Yb2Pd2In [P4/mbm], Cd substituting for In, 1 in 6 by HSE → substitution energy E_sub 0.28 eV
cubic Mo1 V3 [Fm-3m], tungsten dopant on a molybdenum site, site fraction 1/8 by r²SCAN → substitution energy E_sub 0.09 eV
tetragonal B1 Ni2 [I4/mcm], gallium dopant on a boron site, site fraction 1/8 by WC (remark: doubtful: it includes the strain energy of another functional's geometry) → substitution energy E_sub 1.72 eV
monoclinic Co2 Cu1 Sn2 [P2/c], nickel dopant on a cobalt site (11-fold site), site fraction 1/12 by MACE-MPA-0 (machine-learned potential) → substitution energy E_sub -0.29 eV
TaW3S5Se3 [P3m1], Mo substituting for W (site 1 of 3), 1 in 9 by r²SCAN+D3(BJ) → substitution energy E_sub -0.24 eV
monoclinic Pb8 S5 Se3 [Pm], chlorine dopant on a sulfur site (site 2 of 5), site fraction 1/10 by MS0 (remark: doubtful: it includes the strain energy of another functional's geometry) → substitution energy E_sub -0.03 eV
triclinic P4 Ru1 Si4 [P1], tin dopant on a silicon site (site 2 of 4), site fraction 1/16 by GGA-PBEsol (remark: doubtful: the cell isn't fully relaxed) → substitution energy E_sub 0.90 eV
tetragonal Nb2 Sn1 Ti1 [P42/mmc], zirconium dopant on a niobium site, site fraction 1/16 by r²SCAN+SOC (remark: doubtful: it includes the strain energy of another functional's geometry) → substitution energy E_sub -0.06 eV
orthorhombic Al3 Mo1 Nb12 [Pmmm], mercury dopant on an aluminum site (site 1 of 2), site fraction 1/6 by PET-OMat-S (machine-learned potential) → substitution energy E_sub 1.25 eV
trigonal As4 Cu2 Mg2 Sr3 [P-3m1], indium dopant on a magnesium site, site fraction 1/8 by DFT-LDA (remark: doubtful: it includes the strain energy of another functional's geometry) → substitution energy E_sub 1.53 eV
Y2CuGa [P4/mmm], Li substituting for Ga, 1 in 8 by r²SCAN → substitution energy E_sub 1.19 eV
rhombohedral Ba2 La1 O6 Ta1 [R-3], sodium dopant on a tantalum site, site fraction 1/4 by r²SCAN → substitution energy E_sub 13.95 eV
monoclinic Cd2 Mg3 S8 Zn3 [Pm], antimony dopant on a magnesium site (site 3 of 3), site fraction 1/6 by GGA-PBEsol (remark: doubtful) → substitution energy E_sub 4.29 eV
hexagonal B2 Rh3 Y1 [P6/mmm], sulfur dopant on a boron site, site fraction 1/12 by r²SCAN → substitution energy E_sub 0.00 eV
D022 NbPd3 [I4/mmm], gold dopant on a palladium site (site 1 of 2), site fraction 1/27 by SevenNet-l3i5 (machine-learned potential) → substitution energy E_sub 0.37 eV
trigonal Al1 B2 P3 [P3m1], selenium dopant on a phosphorus site (site 4 of 6), site fraction 1/18 by GGA-PBEsol → substitution energy E_sub 0.60 eV